crystal; space group; system; functional; remark; ΔEf [eV per atom]
Ag2GaInSe4; P2221; periodic 2/2 multilayer; PBE; doubtful: it includes the strain energy of another functional's geometry; -0.44
LiNaNbO6Ta; R3; periodic 2/2 multilayer; PBE; -; -2.59